Simulation summary

r²SCAN+rVV10 run on (101)-oriented alpha-cristobalite SiO2 with a silanol number of 4.9 OH/nm2 (all single silanols), reaction O-TaCl4* + H → O-TaCl3* + HCl (ligand's removal by a hydrogen atom; following O-H* + TaCl5 → O-TaCl4* + HCl; the grafted Ta is bonded to one O and one OH of the surface), 1.63 nm² supercell finished: vacuum-referenced highest occupied level of the reacted slab once any volatile product has desorbed = -4.69 eV, energy of the slab's lowest unoccupied state relative to the vacuum level after reaction and removal of any gas-phase product = -3.53 eV, reaction-induced change in the cell's outward surface dipole, with any gaseous byproduct removed, relative to the surface before the step = -0.23 e Å